Computed values

CsTiO6Br [P312] by MACE-MPA-0 (machine-learned potential) (remark: without LO-TO splitting) → highest Γ-point phonon frequency 621 1/cm
PtO2 [P-3m1], on the lattice of NiO2 by LDA (remark: doubtful: it relaxed to a cell whose proportions differ from the given one's by over 8%; without LO-TO splitting) → highest Γ-point phonon frequency 634 1/cm [observed: unstrained PtO2 (α, P-3m1): highest zone-centre phonon = 560 cm⁻¹ (Eg, highest of Raman-active modes only, Raman scattering)]